Calculated properties

| crystal | space group | system | functional | ionisation energy [eV] |
|---|---|---|---|---|
| Sb2Te3 | P-3m1, #164 | free-standing 2D crystal, 2 layers | r2SCAN+D3(BJ) | 4.85 |